DFT results

Q: What does r²SCAN give for the Σ51 (551)[1-10] symmetric tilt grain boundary in fcc Cu (tension normal to the boundary at 0 K, lateral lattice fixed, 48-site bicrystal, minimum width 2.5 Å, boundary spacing 12 Å, 450 eV cutoff) (remark: a rearranged structure's, as its atoms slid first)?
A: The mean lateral stress (at the highest normal stress, tension positive) is 16.6 GPa and the shear stress on the boundary plane (at the highest normal stress) is 0.0 GPa.